Computed values

At the r2SCAN with a full core hole level, an O atom (neighbours Ga at 1.83 Å (which has 4 O), Zn at 1.95 Å (4 O), Zn at 1.95 Å (4 O)) in a-InGaZnO (In:Ga:Zn = 1:3:2) (defect-free quenched configuration #5, spectral broadening 1 eV, measured ZnO peak used as the energy calibration standard) (remark: not checked against measurements; a learned potential made the glass) shows an oxygen K-edge photoabsorption cross section at peak 1 of 3 of 0.99 Mb, an oxygen K-edge photoabsorption cross section at peak 2 of 3 of 0.94 Mb and an O K-edge XANES intensity at the top of peak 3 of 3 (as a cross section) of 0.51 Mb. According to LAK with a full core hole on r2SCAN geometries, an O atom (neighbours Ga at 1.84 Å (which has 4 O), Ga at 1.88 Å (4 O), In at 2.15 Å (6 O)) in a-InGaZnO (In:Ga:Zn = 1:4:1) (defect-free quenched configuration #8, spectral broadening 1 eV, measured ZnO peak used as the energy calibration standard) (remark: not checked against measurements; a learned potential made the glass) has an oxygen K-edge photoabsorption cross section at peak 1 of 2 of 1.03 Mb and an oxygen K-edge photoabsorption cross section at peak 2 of 2 of 0.89 Mb. According to r2SCAN with a full core hole, an O atom (neighbours In at 2.13 Å (which has 6 O), In at 2.13 Å (6 O), In at 2.14 Å (5 O), In at 2.45 Å (6 O)) in a-In-Ga-O (cation ratio In:Ga = 2:1) (defect-free quenched configuration #7, spectral broadening 1 eV, measured ZnO peak used as the energy calibration standard) (remark: not checked against measurements; a learned potential made the glass) has an oxygen K-edge photoabsorption cross section at peak 1 of 3 of 1.13 Mb, an oxygen K-edge photoabsorption cross section at peak 2 of 3 of 0.71 Mb and an O K-edge XANES intensity at the top of peak 3 of 3 (as a cross section) of 0.79 Mb. At the LAK with a full core hole on r2SCAN geometries level, an O atom (of a hydroxyl; neighbours Zn at 1.89 Å (which has 4 O), Zn at 1.89 Å (4 O); H at 0.992 Å; 0.99 Å from the defect) at interstitial H (charge +1; as a hydroxyl; nearest metals Zn at 2.3 Å, Ga at 2.4 Å, Zn at 2.5 Å, Ga at 2.7 Å and Ga at 3.2 Å) in a-Ga-Zn-O (cation ratio Ga:Zn = 2:1) (broadened by 1 eV, energy scale aligned to the experimental peak of ZnO) (remark: not checked against measurements; a learned potential made the glass; includes a lasting rearrangement of the glass) shows an oxygen K-edge photoabsorption cross section at peak 1 of 3 of 1.28 Mb, an oxygen K-edge photoabsorption cross section at peak 2 of 3 of 0.84 Mb and an O K-edge XANES intensity at the top of peak 3 of 3 (as a cross section) of 0.49 Mb. According to LAK with a full core hole on r2SCAN geometries, an O atom (neighbours Ga at 1.92 Å (which has 5 O), Ga at 1.98 Å (5 O), Zn at 2.04 Å (4 O), In at 2.29 Å (6 O)) in a-InGaZnO (In:Ga:Zn = 2:1:1) (defect-free quenched configuration #8, spectral broadening 1 eV, measured ZnO peak used as the energy calibration standard) (remark: not checked against measurements; a learned potential made the glass) has an oxygen K-edge photoabsorption cross section at peak 1 of 3 of 1.29 Mb, an oxygen K-edge photoabsorption cross section at peak 2 of 3 of 0.61 Mb and an O K-edge XANES intensity at the top of peak 3 of 3 (as a cross section) of 0.55 Mb. At the LAK with a full core hole on r2SCAN geometries level, an O atom (of a hydroxyl; neighbours Ga at 1.88 Å (which has 4 O), In at 2.23 Å (6 O); H at 0.992 Å; 0.99 Å from the defect) at interstitial H (charge +1; as a hydroxyl; nearest metals Ga at 2.5 Å, Ga at 2.5 Å, In at 2.8 Å, In at 2.8 Å and Ga at 3.2 Å) in amorphous form of InGaZnO4 (broadened by 1 eV, energy scale aligned to the experimental peak of ZnO) (remark: not checked against measurements; a learned potential made the glass; includes a lasting rearrangement of the glass) shows an oxygen K-edge photoabsorption cross section at peak 1 of 3 of 0.72 Mb, an oxygen K-edge photoabsorption cross section at peak 2 of 3 of 1.43 Mb and an O K-edge XANES intensity at the top of peak 3 of 3 (as a cross section) of 0.44 Mb. According to r2SCAN with a full core hole, an O atom (neighbours Ga at 1.86 Å (which has 4 O), Ga at 1.93 Å (5 O), In at 2.28 Å (6 O), In at 2.37 Å (6 O)) in a-InGaZnO (In:Ga:Zn = 3:2:1) (defect-free quenched configuration #8, spectral broadening 1 eV, measured ZnO peak used as the energy calibration standard) (remark: not checked against measurements; a learned potential made the glass) has an oxygen K-edge photoabsorption cross section at peak 1 of 2 of 1.32 Mb and an oxygen K-edge photoabsorption cross section at peak 2 of 2 of 0.87 Mb. At the r2SCAN with a full core hole level, an O atom (neighbours Ga at 1.90 Å (which has 4 O), Zn at 2.01 Å (4 O), Zn at 2.06 Å (4 O), Zn at 2.12 Å (4 O)) in a-Ga-Zn-O (cation ratio Ga:Zn = 1:1) (defect-free quenched configuration #8, spectral broadening 1 eV, measured ZnO peak used as the energy calibration standard) (remark: not checked against measurements; a learned potential made the glass) shows an oxygen K-edge photoabsorption cross section at peak 1 of 2 of 1.64 Mb and an oxygen K-edge photoabsorption cross section at peak 2 of 2 of 0.78 Mb. At the r2SCAN with half a core hole level, an O atom (neighbours Zn at 1.91 Å (which has 4 O), Zn at 1.93 Å (4 O), In at 2.06 Å (5 O)) in amorphous In-Ga-Zn oxide (In:Ga:Zn = 1:1:2) (defect-free, quenched sample 7, 1 eV broadening, energy scale calibrated to ZnO's measured peak) (remark: not checked against measurements; a learned potential made the glass) shows an oxygen K-edge photoabsorption cross section at peak 1 of 4 of 1.13 Mb, an oxygen K-edge photoabsorption cross section at peak 2 of 4 of 0.76 Mb, an O K-edge XANES intensity at the top of peak 3 of 4 (as a cross section) of 0.56 Mb and an oxygen K-edge X-ray absorption cross section at peak 4 of 4 of 0.58 Mb. According to LAK with a full core hole on r2SCAN geometries, an O atom (of a hydroxyl; neighbours Zn at 2.11 Å (which has 4 O), In at 2.17 Å (5 O), In at 2.34 Å (6 O); H at 0.980 Å; 0.98 Å from the defect) at interstitial H (charge +1; as a hydroxyl; nearest metals Zn at 2.4 Å, In at 2.5 Å, Zn at 2.7 Å, In at 2.8 Å and Ga at 2.8 Å) in a-InGaZnO (In:Ga:Zn = 3:1:2) (broadened by 1 eV, energy scale aligned to the experimental peak of ZnO) (remark: not checked against measurements; a learned potential made the glass) has an oxygen K-edge photoabsorption cross section at peak 1 of 2 of 1.61 Mb and an oxygen K-edge photoabsorption cross section at peak 2 of 2 of 1.31 Mb. At the r2SCAN with half a core hole level, an O atom (neighbours Zn at 2.02 Å (which has 4 O), In at 2.04 Å (4 O), Zn at 2.13 Å (4 O), In at 2.23 Å (6 O); 2.51 Å from the defect) at an O vacancy (charge +2; the missing O was bonded to 2 In and 2 Zn; nearest metals In at 2.1 Å, Zn at 2.2 Å, In at 2.6 Å, Zn at 2.8 Å and In at 3.4 Å) in a-InGaZnO (In:Ga:Zn = 5:1:3) (broadened by 1 eV, energy scale aligned to the experimental peak of ZnO) (remark: not checked against measurements; a learned potential made the glass) shows an oxygen K-edge photoabsorption cross section at peak 1 of 3 of 1.24 Mb, an oxygen K-edge photoabsorption cross section at peak 2 of 3 of 0.82 Mb and an O K-edge XANES intensity at the top of peak 3 of 3 (as a cross section) of 0.70 Mb. At the r2SCAN with half a core hole level, an O atom (neighbours In at 2.14 Å (which has 5 O), In at 2.15 Å (5 O), In at 2.17 Å (7 O), In at 2.18 Å (6 O)) in amorphous In-Ga-Zn oxide (In:Ga:Zn = 10:1:1) (defect-free, quenched sample 6, rearranged to a lower form, 1 eV broadening, energy scale calibrated to ZnO's measured peak) (remark: not checked against measurements; a learned potential made the glass) shows an oxygen K-edge photoabsorption cross section at peak 1 of 2 of 1.38 Mb and an oxygen K-edge photoabsorption cross section at peak 2 of 2 of 0.86 Mb. According to r2SCAN with a full core hole, an O atom (neighbours In at 2.06 Å (which has 5 O), In at 2.10 Å (5 O), In at 2.15 Å (6 O)) in a-In-Zn-O (cation ratio In:Zn = 5:1) (defect-free quenched configuration #3, spectral broadening 1 eV, measured ZnO peak used as the energy calibration standard) (remark: not checked against measurements; a learned potential made the glass) has an oxygen K-edge photoabsorption cross section at peak 1 of 3 of 0.83 Mb, an oxygen K-edge photoabsorption cross section at peak 2 of 3 of 0.77 Mb and an O K-edge XANES intensity at the top of peak 3 of 3 (as a cross section) of 0.69 Mb. According to LAK with a full core hole on r2SCAN geometries, an O atom (neighbours Ga at 1.94 Å (which has 5 O), Ga at 2.06 Å (5 O), In at 2.23 Å (5 O), In at 2.37 Å (6 O)) in a-InGaZnO (In:Ga:Zn = 2:3:1) (defect-free quenched configuration #8, spectral broadening 1 eV, measured ZnO peak used as the energy calibration standard) (remark: not checked against measurements; a learned potential made the glass) has an oxygen K-edge photoabsorption cross section at peak 1 of 2 of 1.38 Mb and an oxygen K-edge photoabsorption cross section at peak 2 of 2 of 0.66 Mb. At the LAK with a full core hole on r2SCAN geometries level, an O atom (of a hydroxyl; neighbours Zn at 2.04 Å (which has 4 O), In at 2.16 Å (6 O), Zn at 2.20 Å (5 O); H at 0.974 Å; 0.97 Å from the defect) at interstitial H (charge +1; as a hydroxyl; nearest metals Zn at 2.4 Å, Zn at 2.5 Å, Zn at 2.5 Å, In at 2.6 Å and Zn at 2.6 Å) in a-In-Zn-O (cation ratio In:Zn = 1:2) (broadened by 1 eV, energy scale aligned to the experimental peak of ZnO) (remark: not checked against measurements; a learned potential made the glass) shows an oxygen K-edge photoabsorption cross section at peak 1 of 2 of 1.82 Mb and an oxygen K-edge photoabsorption cross section at peak 2 of 2 of 0.72 Mb. At the r2SCAN with half a core hole level, the mean spectrum of 8 random O atoms in a-In-Zn-O (cation ratio In:Zn = 2:1) (defect-free quenched configuration #6, spectral broadening 1 eV, measured ZnO peak used as the energy calibration standard) (remark: not checked against measurements; a learned potential made the glass) shows an oxygen K-edge photoabsorption cross section at peak 1 of 2 of 0.99 Mb and an oxygen K-edge photoabsorption cross section at peak 2 of 2 of 0.91 Mb. At the r2SCAN with half a core hole level, an O atom (neighbours Ga at 1.81 Å (which has 4 O), Ga at 1.82 Å (4 O), In at 2.13 Å (6 O)) in amorphous In-Ga oxide (In:Ga = 1:5) (defect-free, quenched sample 4, 1 eV broadening, energy scale calibrated to ZnO's measured peak) (remark: not checked against measurements; a learned potential made the glass) shows an oxygen K-edge photoabsorption cross section at peak 1 of 2 of 0.83 Mb and an oxygen K-edge photoabsorption cross section at peak 2 of 2 of 1.33 Mb. According to r2SCAN with a full core hole, an O atom (neighbours Ga at 1.82 Å (which has 5 O), In at 2.10 Å (5 O), In at 2.21 Å (5 O)) in a-In-Ga-O (cation ratio In:Ga = 1:2) (defect-free quenched configuration #8, spectral broadening 1 eV, measured ZnO peak used as the energy calibration standard) (remark: not checked against measurements; a learned potential made the glass) has an oxygen K-edge photoabsorption cross section at peak 1 of 4 of 1.27 Mb, an oxygen K-edge photoabsorption cross section at peak 2 of 4 of 0.94 Mb, an O K-edge XANES intensity at the top of peak 3 of 4 (as a cross section) of 0.78 Mb and an oxygen K-edge X-ray absorption cross section at peak 4 of 4 of 0.33 Mb. According to r2SCAN with half a core hole, an O atom (of a hydroxyl; neighbours In at 2.17 Å (which has 5 O), In at 2.37 Å (6 O), In at 2.55 Å (6 O); H at 0.993 Å; 0.99 Å from the defect) at interstitial H (charge +1; as a hydroxyl; nearest metals In at 2.4 Å, Zn at 2.6 Å, In at 2.6 Å, In at 2.9 Å and Ga at 3.0 Å) in a-InGaZnO (In:Ga:Zn = 3:1:1) (broadened by 1 eV, energy scale aligned to the experimental peak of ZnO) (remark: not checked against measurements; a learned potential made the glass) has an oxygen K-edge photoabsorption cross section at peak 1 of 5 of 0.82 Mb, an oxygen K-edge photoabsorption cross section at peak 2 of 5 of 1.18 Mb, an O K-edge XANES intensity at the top of peak 3 of 5 (as a cross section) of 1.20 Mb, an oxygen K-edge X-ray absorption cross section at peak 4 of 5 of 0.98 Mb and an oxygen K-edge X-ray absorption cross section at peak 5 of 5 of 0.49 Mb. According to r2SCAN with half a core hole, an O atom (neighbours Zn at 1.91 Å (which has 4 O), Zn at 1.95 Å (5 O), In at 2.05 Å (5 O)) in amorphous In-Ga-Zn oxide (In:Ga:Zn = 2:2:1) (defect-free, quenched sample 5, rearranged to a lower form, 1 eV broadening, energy scale calibrated to ZnO's measured peak) (remark: not checked against measurements; a learned potential made the glass) has an oxygen K-edge photoabsorption cross section at peak 1 of 5 of 0.68 Mb, an oxygen K-edge photoabsorption cross section at peak 2 of 5 of 0.93 Mb, an O K-edge XANES intensity at the top of peak 3 of 5 (as a cross section) of 0.88 Mb, an oxygen K-edge X-ray absorption cross section at peak 4 of 5 of 0.80 Mb and an oxygen K-edge X-ray absorption cross section at peak 5 of 5 of 0.44 Mb. At the LAK with a full core hole on r2SCAN geometries level, an O atom (neighbours Zn at 1.97 Å (which has 4 O), Zn at 1.97 Å (4 O), Zn at 1.98 Å (4 O), Zn at 2.25 Å (4 O); 2.31 Å from the defect) at an O vacancy (charge 0; the missing O was bonded to 4 Zn; nearest metals Zn at 1.7 Å, Zn at 1.8 Å, Zn at 2.0 Å, Zn at 3.1 Å and Zn at 3.3 Å) in amorphous Ga-Zn oxide (Ga:Zn = 1:2) (1 eV broadening, energy scale calibrated to ZnO's measured peak) (remark: not checked against measurements; a learned potential made the glass) shows an oxygen K-edge photoabsorption cross section at peak 1 of 2 of 0.97 Mb and an oxygen K-edge photoabsorption cross section at peak 2 of 2 of 0.57 Mb. According to r2SCAN with half a core hole, an O atom (neighbours Zn at 1.92 Å (which has 4 O), Zn at 1.92 Å (3 O), Zn at 1.99 Å (4 O), Zn at 2.08 Å (4 O)) in a-Ga-Zn-O (cation ratio Ga:Zn = 1:5) (defect-free quenched configuration #5, spectral broadening 1 eV, measured ZnO peak used as the energy calibration standard) (remark: not checked against measurements; a learned potential made the glass) has an O K-edge XANES peak cross-section (only peak) of 1.37 Mb. According to r2SCAN with a full core hole, an O atom (neighbours Ga at 1.85 Å (which has 4 O), Ga at 1.85 Å (4 O), Zn at 1.99 Å (5 O)) in a-Ga-Zn-O (cation ratio Ga:Zn = 5:1) (defect-free quenched configuration #6, spectral broadening 1 eV, measured ZnO peak used as the energy calibration standard) (remark: not checked against measurements; a learned potential made the glass) has an oxygen K-edge photoabsorption cross section at peak 1 of 3 of 1.04 Mb, an oxygen K-edge photoabsorption cross section at peak 2 of 3 of 1.02 Mb and an O K-edge XANES intensity at the top of peak 3 of 3 (as a cross section) of 0.44 Mb. According to r2SCAN with half a core hole, an O atom (neighbours Ga at 1.86 Å (which has 4 O), Zn at 1.97 Å (5 O), Zn at 2.03 Å (4 O), Zn at 2.07 Å (4 O)) in a-InGaZnO (In:Ga:Zn = 1:3:6) (defect-free quenched configuration #6, spectral broadening 1 eV, measured ZnO peak used as the energy calibration standard) (remark: not checked against measurements; a learned potential made the glass) has an O K-edge XANES peak cross-section (only peak) of 1.50 Mb.